Simulation summary

alpha-Al2O3, complex of chlorine at the oxygen position and gallium at the aluminum position, charge +2, spin 1/2, about C1 symmetry, nucleus: Ga with 4 O at 1.80 to 2.11 Å and 1 Cl at 2.33 Å, part of the defect, 2.63 Å from the atom with the most spin; r²SCAN on HSE06 geometries (remark: the isotropic part lacks core polarization; in a test radical the isotropic part was over 25% off the all-electron value); ⁶⁹Ga isotropic hyperfine coupling -18.8 MHz; dipolar hyperfine coupling T(⁶⁹Ga) (A∥ = A_iso + 2T) 0.49 MHz
Mo2C (space group #60), diffusion of interstitial fluorine, transport along [100], the axis of lowest mobility; r²SCAN + harmonic transition-state theory (remark: not checked against measurements); log10 of the diffusion coefficient in m²/s at 100 °C -33.2; log10 of the diffusion coefficient in m²/s at 400 °C -21.6; log10 of the diffusion coefficient in m²/s at 800 °C -16.2; diffusion Ea (local Arrhenius slope, 400 °C) 1.93 eV; log₁₀ of the diffusivity prefactor in m²/s at 400 °C -7.1
a-In–Ga–Zn–O with cation ratio In:Ga:Zn = 2:1:2, Ga atom (neighbours O at 1.81, 1.84 and 1.93 Å; H at 1.60 Å; nearest metal Ga at 3.05 Å; 1.6 Å from the defect) at an O vacancy holding two H (charge +2; as one H on metal and a hydroxyl; the missing O was bonded to 1 In, 1 Ga and 1 Zn; nearest metals Ga at 1.7 Å, In at 2.3 Å, Zn at 2.4 Å, In at 3.3 Å and Zn at 3.4 Å); HSE06 ΔSCF on r²SCAN geometries (remark: not checked against measurements; a learned potential made the glass; without the cell's charged background, about 0.2 eV higher per unit of positive charge); XPS chemical shift ΔEb of the Ga 2p level relative to its mean in the defect-free film 0.55 eV
Hf0.5Zr0.5O2 (polar orthorhombic Pca2₁) doped with Cr on 12.5% of the cation sublattice and charge-balanced by vacancies on 3.12% of O sites, at zero stress, one Hf14Zr14Cr4O62 SQS realization, spatially uniform switching, roles of polar and spacer layers exchanged; PBEsol (remark: not checked against measurements); switching barrier Eb 25.3 meV per formula unit; energy offset of the reversed-polarization state from the starting state, without dopant migration -1.0 meV per formula unit; half the switched polarization along c 40.0 μC/cm2
Al3Sc (space group #221), vacancy-mediated rhenium diffusion, occupying the Al lattice site, associated with a missing Al atom; r2SCAN (remark: this method missed its lab check); Ea for diffusion at constant cv 2.42 eV
gas-phase oxidative addition Rh(MeCp) + CH4 → RhH(MeCp)(CH3); r²SCAN-D4//ωB97X-D3(BJ) (remark: the same calculation in ωB97M-V missed its lab check on activation energies; DFT didn't confirm the whole path); enthalpy change from the isolated reactants to the transition state of step 2 of 2 on the S = 1 surface at 298 K -23.6 kJ/mol
amorphous-Al2O3/β-Ga2O3(-201) stack, O atom (bonded to 3 Ga at 1.87 to 1.99 Å; 2.9 Å from the defect's centre; 3.1 Å into the β-Ga2O3 from the interface) at an O vacancy (charge +2; 3.1 Å into the β-Ga2O3 from the interface) in a stack; r²SCAN ΔSCF on HSE06 geometries (remark: atoms' shifts narrowly missed their lab check; one small model of the interface; the glass has partly ordered); O 1s core-level binding-energy shift vs. the mean line in undefected β-Ga2O3 0.68 eV
low-density amorphous SiO2 network, reaction Si-O + NH3 → Si-NH2 + H-O of one molecule with one Si-O bond, at one 1.63 Å bond picked for a low transition state and for a low product, with the attacked Si bonded to 4 O, and the leaving O to 2 Si at an angle of 160° to the bond, with the molecule beside it, before it reacts; r²SCAN+rVV10 (remark: the glass is a bond-switching model); Si(attacked)–O(leaving) distance 1.69 Å; separation between the Si under attack and the incoming molecule's N 2.00 Å; internuclear distance r from the transferred H to the N of the attacking molecule 1.02 Å; r(leaving O···transferred H) 2.59 Å
silicon (100)-(2×1) with a single iodine on each dimer atom, etch step (*Si)2(*SiI)SiI + I(g) → Si-I-Si, with the radical bridging the two atoms whose bond has parted (I• breaking the Si-Si back bond), surface area of 1.18 nm² per cell; HSE06-D3(BJ)//r²SCAN+rVV10 (remark: this method missed its lab check on barriers; a higher saddle may lie on the way; a lower path may exist; includes the strain of a crowded layer; its electronic state is in doubt; semilocal DFT tends to lower or remove radicals' barriers; the saddle may be that of another motion; without the halogen atom's spin-orbit coupling); transition-state energy vs. reactants at infinite separation 0.75 eV
volume diffusion of silicon in copper; PBEsol (remark: the same calculation in r2SCAN missed its lab check); energy of substitutional Si relative to the lowest-energy Si configuration there 0.00 eV; energy of the Si_Cu–V_Cu pair relative to the most stable Si state there 1.14 eV
zinc-blende InP (space group F-43m), N on P's site next to O on P's site, charge +1, atom: N with 4 In at 2.19 to 2.28 Å, part of the defect; r²SCAN ΔSCF (remark: such values missed their lab check; one k-point can split like atoms by about 0.3 eV); N 1s BE shift referenced to the nitrogen-on-phosphorus defect with charge 0 0.35 eV; initial-state component of the N 1s XPS chemical shift, referenced to nitrogen substituting for phosphorus in the 0 charge state 0.36 eV; final-state contribution to the N 1s core-level shift relative to N on the P site in charge state 0 -0.01 eV
H2O2 adsorbed on GaN(0001) with NH2 on 3/4 of the top Ga atoms and NH3 on the remaining 1/4, adsorbed without dissociation, 0.95/nm²; r²SCAN+rVV10 (remark: the slab has an unscreened polarization field); q_ads (Bader, net) -0.08 e; adsorption-induced change in vacuum level, ΔE_vac 0.20 eV
fivefold-coordinated site on GaF3(01-12), reaction Ga* + 3 F* + 2 CO(g) → Ga vacancy + GaF3(CO)2(g) at a top Ga atom (originally bonded to 5 F), surface area of 2.01 nm² per cell; HSE06-D3(BJ)//r²SCAN+rVV10 (remark: not checked against measurements); overall reaction energy, normalized per atom removed 3.35 eV
aqueous-phase Zr–N bond scission by F⁻ in the model cluster ZrF3-NHZr(OH)3 for the oxidised surface of zirconium nitride, plus 3 explicit H2O, etchant conc. 1 M, route beginning with attachment of the incoming group to the metal; LC-ωPBE-D3(BJ)/SMD//B3LYP-D4 (remark: this method missed its lab check; the change with temperature is unreliable; the metal has fewer neighbors than in many solids, so may react far more easily than its film; the metal may hold too few waters; ωB97M-V's barriers on metals are below measured ones; forms with a further bridge, which can be much lower, were left out); log₁₀(k_TST/s⁻¹) per bond (80 °C, [etchant] = 1 M) 0.7
amorphous In-Ga mixed oxide with a molar In-to-Ga ratio of 1:2, O atom (bonded to 2 In and 1 Ga; 2.82 Å from the defect) at an O vacancy holding one H (charge +1; as H on metal; the missing O was bonded to 1 In and 2 Ga; nearest metals Ga at 1.7 Å, In at 2.0 Å, Ga at 2.6 Å, Ga at 3.3 Å and In at 3.4 Å); HSE06 on r²SCAN geometries (remark: such values missed their lab check; a learned potential made the glass); nuclear quadrupole coupling constant C_Q of ¹⁷O 5.71 MHz
amorphous Ga-Zn mixed oxide with a molar Ga-to-Zn ratio of 1:2, Zn atom (bonded to 4 O at 1.91 to 2.15 Å), defect-free, melt-quenched sample 5; r²SCAN with semicore states (remark: such values missed their lab check; a learned potential made the glass; the sign means little, as η is near 1); ⁶⁷Zn quadrupole coupling C_Q (eQV_zz/h) 25.2 MHz